DFT results

formula & symmetry & case & functional & remark & result \\
\hline
RuCoSi₄ & R3̄m, rhombohedral & at 16 gigapascals & r²SCAN & - & D(E) averaged from about 0.4 eV below to about 0.4 eV above EF 0.332 states/eV per atom \\
barium ferroniobate (Ba₂FeNbO₆) & P4/mmm, tetragonal & under biaxial strain of +3% in the (001) plane & HSE & not the ground state & largest local spin magnetic moment μ_spin 4.238 μB \\
AgCu₃Ni₂Sn₂ & Pmm2, orthorhombic & - & GGA-PBEsol & - & D(E) averaged from about 0.2 eV below to about 0.2 eV above EF 0.447 states/eV per atom \\
NbTa₅ & Cmmm, orthorhombic & at the lattice parameters of NbMo₅ & GGA-PBEsol & - & D(E) averaged from about 0.2 eV below to about 0.2 eV above EF 1.132 states/eV per atom \\